At the r²SCAN level, the (211) surface of Ir3Si7 [Im-3m] (terminated by a half layer of Si over 2 Si) shows a workfunction of 4.66 eV.
At the r²SCAN level, the (001) surface of Y2PdSi2 [C2/m] (terminated by Y over Pd) shows a workfunction of 2.69 eV.
According to r²SCAN, the (111) surface of SrPdSi [P213] (terminated by Sr over Pd) has a workfunction of 3.33 eV.
According to r²SCAN, the (001) surface of Pd2In [Pnma] (ending in Pd over In) has a workfunction of 4.40 eV.